GGA-PBEsol predicts that ZrNbSb (#139) has a calculated energy band gap of 0.00 eV.